HISS gives AgSeO₃ (space group P2₁/m, No. 11) a theoretical minimum direct energy gap of 3.478 eV.
PET-OMAD-S (machine-learned potential) predicts that Zn3Se2Te (space group P3m1) has a Hill shear modulus of 25.94 GPa, a VRH-averaged elastic modulus E of 67.54 GPa, a C11 of 94.10 GPa, a C12 of 43.16 GPa, a C13 of 30.81 GPa and a C33 of 113.6 GPa.